DFT results

Crystal, Space group, System, Functional, Remark, "Change in relaxed work of separation per Sb atom (bulk-to-surface segregation energy, negative if embrittling) [eV]", Relative change in relaxed W_sep vs. the pure crystal [%]
cubic Fe, "Im-3m, cubic", "(100) cleavage with Sb replacing Fe atoms at the fracture plane, 3.22 Sb atoms/nm² (1 per 4 primitive surface cells), charge-neutral supercell, cleaved between atomic layers 1.39 Å apart", RPBE on rescaled PBEsol geometries, the same calculation in PBEsol missed its lab check, -2.35, -26.2